According to r2SCANh, In3GaTeSe3 (space group Pm) (Pm order with 33% unlike pairs) (remark: doubtful: it includes the strain energy of another functional's geometry) has an energy relative to the Pm order with 39% unlike pairs of -0.986 meV/atom.